Computed values

tetragonal ZrOS in P4/nmm (-1% biaxial strain in the (001) plane) was studied in DFT-PBE (remark: doubtful), where its εs equals 22.
Li3TaO4 in Pmn21 was studied in DFT-PBEsol, where its εs equals 6.
MgO₃Zn₂ in P3̄m1 (at 3 GPa) was studied in PBE+D4, where its εs equals 19.
C₃Si in P4̄m2 was studied in DFT (LDA), where its εs equals 9.